According to MACE-MPA-0 (machine-learned potential), a Va_N[0] center (next to 6 Hf) in cubic Hf3MgN4 (Pm-3m, no. 221) (32-site supercell, all Δμ = 0 relative to the elemental phases) has a defect formation enthalpy ΔHf of 3.86 eV.
According to r2SCAN meta-GGA, an Ag_i[0] center in tetragonal Ag2Au4Ca (I4/mmm, no. 139) (28-site supercell, all Δμ = 0 relative to the elemental phases) has a defect formation enthalpy ΔHf of 2.37 eV.
At the r2SCAN meta-GGA level, a neutral Hg-on-Cs antisite in Cs2SnHgBr6 (R-3) (30-atom cell, from the pure elements) (remark: doubtful: it includes the strain energy of another functional's geometry) shows a defect formation enthalpy ΔHf of 4.20 eV.
According to DFT-LDA, a Cu_i[0] center in monoclinic Al7As5Sb2 (Cm, no. 8) (28-site supercell, all Δμ = 0 relative to the elemental phases) (remark: doubtful: it includes the strain energy of another functional's geometry) has a defect formation enthalpy ΔHf of 1.36 eV.